DFT results

LDA predicts that tantalum incorporated on the scandium sublattice in ScAlGe in #129 (sublattice concentration 1/8) has a density of states within about 0.4 eV of the Fermi level of 0.469 states/eV per atom.
PBEsol gives LaNi4Ga6 in #187 a theoretical band gap of 0.00 eV.
SCAN+rVV10 predicts that an alpha-Sn(311) slab (5.9-Å-thick slab passivated with hydrogen) has a surface energy relative to the bulk and H2 molecules of 0.716 J/m².
TASK predicts that the (001) surface of CdAs2 in P41212 (10.3 Å film) has an electron affinity of 2.76 eV.